Crystal	Symmetry	Method	Result
YPt2Sn	P63/mmc	DFT-r2SCAN	shear modulus 54.1 GPa; Young modulus 144 GPa; transverse contraction ratio 0.33; mass per unit volume 12.3 g cm⁻³; bulk modulus B 139 GPa; A^U 0.09
Cs2TcI2Br4	I4/mmm	r2SCAN+rVV10 shifted to the HSE06 gap	refractive index perpendicular to the c axis at 589 nm 2.29; real part of the refractive index for E ∥ c at 589 nm 2.55